{"formula": "C2SiW", "sg": "R3m, no. 160", "xc": "PET-MAD-S 1.6 (machine-learned potential)", "elastic tensor component C44 [GPa]": 87.56, "ν (Hill average)": 0.295, "polycrystalline longitudinal sound velocity [km/s]": 6.714, "transverse wave speed cT in a polycrystalline solid [km/s]": 3.619, "Debye temperature from elastic constants [K]": 534.5}
{"formula": "Nb3Ru", "sg": "Fm-3m, no. 225", "xc": "DFT-PBEsol", "elastic tensor component C44 [GPa]": 77.90, "ν (Hill average)": 0.314, "polycrystalline longitudinal sound velocity [km/s]": 6.024, "transverse wave speed cT in a polycrystalline solid [km/s]": 3.138, "Debye temperature from elastic constants [K]": 413.0}
{"formula": "AlCuMg", "sg": "I4mm, no. 107", "xc": "HSE12s", "elastic tensor component C44 [GPa]": 36.16, "ν (Hill average)": 0.329, "polycrystalline longitudinal sound velocity [km/s]": 5.213, "transverse wave speed cT in a polycrystalline solid [km/s]": 2.631, "Debye temperature from elastic constants [K]": 347.9}
{"formula": "Pb5S5Se2Sn2", "sg": "R3m, no. 160", "xc": "DFT-PBEsol", "elastic tensor component C44 [GPa]": 50.80, "ν (Hill average)": 0.265, "polycrystalline longitudinal sound velocity [km/s]": 3.731, "transverse wave speed cT in a polycrystalline solid [km/s]": 2.110, "Debye temperature from elastic constants [K]": 236.2}
{"formula": "Cu2SnZr", "sg": "Fm-3m, no. 225", "xc": "vdW-DF-C09", "elastic tensor component C44 [GPa]": 58.48, "ν (Hill average)": 0.375, "polycrystalline longitudinal sound velocity [km/s]": 4.632, "transverse wave speed cT in a polycrystalline solid [km/s]": 2.070, "Debye temperature from elastic constants [K]": 274.6}
{"formula": "HfN6TiZr4", "sg": "P3m1, no. 156", "xc": "SevenNet-0 (machine-learned potential)", "elastic tensor component C44 [GPa]": 136.3, "ν (Hill average)": 0.326, "polycrystalline longitudinal sound velocity [km/s]": 7.132, "transverse wave speed cT in a polycrystalline solid [km/s]": 3.622, "Debye temperature from elastic constants [K]": 531.7}
{"formula": "CuW4", "sg": "I4/m, no. 87", "xc": "DFT-PBEsol", "elastic tensor component C44 [GPa]": 130.9, "isotropically averaged Drude plasma energy [eV]": 4.874, "intraband plasma energy for polarisation parallel to the basal plane [eV]": 4.483, "unscreened plasma frequency along c [eV]": 5.576, "mean ρ0 × λ over crystal directions [10⁻¹⁶ Ω m²]": 9.332, "ρ0λ within the basal plane [10⁻¹⁶ Ω m²]": 10.92}
{"formula": "LiRh2Ti", "sg": "P4/mmm, no. 123", "xc": "PET-MAD-S 1.6 (machine-learned potential)", "elastic tensor component C44 [GPa]": 51.44, "ν (Hill average)": 0.294, "polycrystalline longitudinal sound velocity [km/s]": 5.264, "transverse wave speed cT in a polycrystalline solid [km/s]": 2.846, "Debye temperature from elastic constants [K]": 397.6}
{"formula": "NbRh2Al3", "sg": "P4/mmm", "xc": "PET-MAD-S 1.6 (machine-learned potential)", "elastic tensor component C44 [GPa]": 115.0, "ν (Hill average)": 0.272, "polycrystalline longitudinal sound velocity [km/s]": 6.266, "transverse wave speed cT in a polycrystalline solid [km/s]": 3.505, "Debye temperature from elastic constants [K]": 477.2}
{"formula": "CuLaYZn", "sg": "F-43m, no. 216", "xc": "PBEsol+SOC", "elastic tensor component C44 [GPa]": 32.63, "ν (Hill average)": 0.312, "polycrystalline longitudinal sound velocity [km/s]": 3.898, "transverse wave speed cT in a polycrystalline solid [km/s]": 2.037, "Debye temperature from elastic constants [K]": 239.6}
{"formula": "ZrNi2P2", "sg": "P-3m1", "xc": "DFT-PBEsol", "elastic tensor component C44 [GPa]": 78.21, "ν (Hill average)": 0.312, "polycrystalline longitudinal sound velocity [km/s]": 6.565, "transverse wave speed cT in a polycrystalline solid [km/s]": 3.433, "Debye temperature from elastic constants [K]": 473.9}
{"formula": "Al2BSb3", "sg": "I-4m2, no. 119", "xc": "PET-OMAD-S (machine-learned potential)", "elastic tensor component C44 [GPa]": 38.38, "ν (Hill average)": 0.280, "calculated Vickers hardness (empirical relation) [GPa]": 4.785, "polycrystalline longitudinal sound velocity [km/s]": 4.675, "transverse wave speed cT in a polycrystalline solid [km/s]": 2.583, "Debye temperature from elastic constants [K]": 292.8}
{"formula": "Cl6InK3", "sg": "R-3, no. 148", "xc": "DFT-PBEsol", "elastic tensor component C44 [GPa]": 6.15, "ν (Hill average)": 0.336, "polycrystalline longitudinal sound velocity [km/s]": 3.206, "transverse wave speed cT in a polycrystalline solid [km/s]": 1.593, "Debye temperature from elastic constants [K]": 170.5}
{"formula": "TaWPt6", "sg": "P-6m2", "xc": "PET-OMat-S (machine-learned potential)", "elastic tensor component C44 [GPa]": 83.19, "ν (Hill average)": 0.337, "polycrystalline longitudinal sound velocity [km/s]": 4.373, "transverse wave speed cT in a polycrystalline solid [km/s]": 2.167, "Debye temperature from elastic constants [K]": 289.1}
{"formula": "MnRhSnTi", "sg": "F-43m, no. 216", "xc": "HISS", "elastic tensor component C44 [GPa]": 146.2, "ν (Hill average)": 0.238, "polycrystalline longitudinal sound velocity [km/s]": 6.422, "transverse wave speed cT in a polycrystalline solid [km/s]": 3.764, "Debye temperature from elastic constants [K]": 509.4}
{"formula": "Hg3Mg3Se4Te2", "sg": "P3m1, no. 156", "xc": "DFT-PBEsol", "elastic tensor component C44 [GPa]": 11.57, "ν (Hill average)": 0.363, "polycrystalline longitudinal sound velocity [km/s]": 3.260, "transverse wave speed cT in a polycrystalline solid [km/s]": 1.512, "Debye temperature from elastic constants [K]": 164.2}
{"formula": "Ag2Br6Hf", "sg": "P-31m, no. 162", "xc": "PET-OMAD-S+D3(BJ) (machine-learned potential)", "elastic tensor component C44 [GPa]": 6.15, "highest Gamma-point phonon wavenumber of the calculated cell [cm-1]": 195.9, "ν (Hill average)": 0.341}
{"formula": "C5NbTiW3", "sg": "P3m1, no. 156", "xc": "PET-OMat-S (machine-learned potential)", "elastic tensor component C44 [GPa]": 112.5, "ν (Hill average)": 0.274, "polycrystalline longitudinal sound velocity [km/s]": 6.821, "transverse wave speed cT in a polycrystalline solid [km/s]": 3.808, "Debye temperature from elastic constants [K]": 571.0}
{"formula": "Cl4Cs2I2Sn", "sg": "I4/mmm, no. 139", "xc": "PET-OMat-S+D3(BJ) (machine-learned potential)", "elastic tensor component C44 [GPa]": 6.94, "highest Gamma-point phonon wavenumber of the calculated cell [cm-1]": 267.4, "ν (Hill average)": 0.274, "polycrystalline longitudinal sound velocity [km/s]": 2.307, "transverse wave speed cT in a polycrystalline solid [km/s]": 1.288, "Debye temperature from elastic constants [K]": 129.5}
{"formula": "Fe6Ge2Si", "sg": "P-62m, no. 189", "xc": "MACE-MPA-0 (machine-learned potential)", "elastic tensor component C44 [GPa]": 71.28, "ν (Hill average)": 0.362, "polycrystalline longitudinal sound velocity [km/s]": 5.394, "transverse wave speed cT in a polycrystalline solid [km/s]": 2.506, "Debye temperature from elastic constants [K]": 366.3}
{"formula": "CN2Zr3", "sg": "P-3m1, no. 164", "xc": "PET-OMAD-S (machine-learned potential)", "elastic tensor component C44 [GPa]": 171.7, "ν (Hill average)": 0.240, "polycrystalline longitudinal sound velocity [km/s]": 7.663, "transverse wave speed cT in a polycrystalline solid [km/s]": 4.482, "Debye temperature from elastic constants [K]": 644.5}
{"formula": "AgSnY2", "sg": "Fm-3m, no. 225", "xc": "DFT-PBEsol", "elastic tensor component C44 [GPa]": 41.90, "isotropically averaged Drude plasma energy [eV]": 2.867, "mean ρ0 × λ over crystal directions [10⁻¹⁶ Ω m²]": 21.87, "ν (Hill average)": 0.338, "polycrystalline longitudinal sound velocity [km/s]": 3.973, "transverse wave speed cT in a polycrystalline solid [km/s]": 1.964}
{"formula": "CoMoPt2", "sg": "P4/mmm, no. 123", "xc": "EAM (force field)", "elastic tensor component C44 [GPa]": 75.14, "ν (Hill average)": 0.391, "polycrystalline longitudinal sound velocity [km/s]": 4.162, "transverse wave speed cT in a polycrystalline solid [km/s]": 1.764, "Debye temperature from elastic constants [K]": 244.9}
{"formula": "ordered InP0.5As0.5", "sg": "R-3m, no. 166", "xc": "PET-OMat-S (machine-learned potential)", "elastic tensor component C44 [GPa]": 23.78, "ν (Hill average)": 0.266, "calculated Vickers hardness (empirical relation) [GPa]": 3.972, "polycrystalline longitudinal sound velocity [km/s]": 4.104, "transverse wave speed cT in a polycrystalline solid [km/s]": 2.316, "Debye temperature from elastic constants [K]": 251.4}